We ran r2SCAN-D4/SMD//B3LYP-D4 on the cleavage of the Zr–O bond by H$_3$PO$_4$ in water for the Zr(OH)$_3$-OZr(OH)$_3$ cluster model of ZrO$_2$ (with 3 extra explicit water molecules and 1 M etchant, route where the new group first attaches to the metal) (remark: this method missed its lab check; the change with temperature is unreliable; the metal has fewer neighbors than in many solids, so may react far more easily than its film; the metal may hold too few waters; ωB97M-V's barriers on metals are below measured ones; forms with a further bridge, which can be much lower, were left out) and found that its log10 of the Eyring rate constant per bond (s⁻¹) at 80 °C and 1 M etchant is 5.6 and its log10 of the Eyring rate constant per bond (s⁻¹) at 160 °C and 1 M etchant is 7.0.
When the aqueous H$_2$O$_2$ etch step on an oxidized Zr nitride surface (cluster ZrF$_3$-NH$_2$, Zr-N bond broken, O-O bond kept) (with 3 extra explicit water molecules and 1 M etchant, route where the new group first attaches to the metal) is calculated with PBE0-D3(BJ)/SMD//B3LYP-D4 (remark: this method missed its lab check; the change with temperature is unreliable; the metal has fewer neighbors than in many solids, so may react far more easily than its film; the metal may hold too few waters; ωB97M-V's barriers on metals are below measured ones), the log10 of the Eyring rate constant per bond (s⁻¹) at 80 °C and 1 M etchant is 4.4.
When the aqueous cleavage of the Si-O bond of Si(NH2)(OH)2-OSiH3 (a cluster model of silicon oxynitride) by HO2⁻ (keeping its O-O bond) (3 further explicit waters, etchant at 1 mol/L, associative path) is calculated with LC-ωPBE-D3(BJ)/SMD//B3LYP-D4 (remark: this method missed its lab check; the change with temperature is unreliable), the log10 of the Eyring rate constant per bond (s⁻¹) at 80 °C and 1 M etchant is 4.5.
We ran r2SCAN-D4/SMD//B3LYP-D4 on aqueous-phase scission of the silicon–oxygen bond in Si(OSiH$_3$)(OH)$_2$-OSiH$_3$ (a molecular model for SiO$_2$) by the OH⁻ ion (extra explicit waters: 2, etchant: 1 M, mechanism: associative) (remark: this method missed its lab check; the change with temperature is unreliable) and found that its log10 of the Eyring rate constant per bond (s⁻¹) at 80 °C and 1 M etchant is 4.6.
We ran r2SCAN-D4/SMD//B3LYP-D4 on Si–O bond cleavage by H2O in the aluminum silicate cluster Si(OH)$_3$-OAl(OH)$_2$(H$_2$O) in aqueous solution (+3 explicit H2O, pure H2O, associative) (remark: this method missed its lab check; the metal has fewer neighbors than in many solids, so may react far more easily than its film; the metal may hold too few waters; forms with a further bridge, which can be much lower, were left out) and found that its decadic logarithm of the Eyring–Polanyi rate per bond in s⁻¹ at 25 °C in neat water is -0.1.
When bond-breaking attack by aqueous HF, with H$_3$O⁺ present, on the Zr–O bond of the Zr-silicate model cluster Zr(OH)$_3$–OSi(OH)$_3$ (3 additional explicit water molecules, 1 M preassociated etchant, incoming ligand binds to the metal first) is calculated with r2SCAN-D4/SMD//B3LYP-D4 (remark: this method missed its lab check; the change with temperature is unreliable; the metal has fewer neighbors than in many solids, so may react far more easily than its film; the metal may hold too few waters; ωB97M-V's barriers on metals are below measured ones; forms with a further bridge, which can be much lower, were left out), the log10 k (Eyring, per bond, k in s⁻¹, 80 °C, 1 M preassociated etchant) is 4.9.
We ran PBE0-D3(BJ)/SMD//B3LYP-D4 on Ge-Si bond oxidation by H$_2$O$_2$ + HF in water (SiGe, cluster model GeH$_3$-SiH$_3$) (extra explicit H2O: 3, etchant: 1 M and preassociated, oxidation: multistep) (remark: this method missed its lab check; the change with temperature is unreliable; ωB97M-V's barriers for Ge and SiGe are far above those from measured etch rates) and found that its log10 k (Eyring, per bond, k in s⁻¹, 80 °C, 1 M preassociated etchant) is -5.3.
We ran ωB97M-V/C-PCM//B3LYP-D4 on hydrolysis of the In–As bond in the InAs cluster model In(OH)$_2$(H$_2$O)-AsH$_2$ by H2O in aqueous solution (+4 explicit H2O, pure H2O, hydrolysis) (remark: this method missed its lab check; the change with temperature is unreliable; the metal has fewer neighbors than in many solids, so may react far more easily than its film; the metal may hold too few waters; ωB97M-V's barriers on metals are below measured ones) and found that its decadic logarithm of the Eyring–Polanyi rate per bond in s⁻¹ at 80 °C in neat water is -4.9 and its decadic logarithm of the Eyring–Polanyi rate per bond in s⁻¹ at 160 °C in neat water is -2.6.